DFT results

- a Si dangling bond (backed by two O and one Si) with Sb in place of the Si near the interface of SiO2 on Si(110), 1.4 Å into the amorphous SiO2 from interface 1: HISS (remark: one site in one model; shallow levels aren't counted) q for all EF within the Si band gap 0.00 e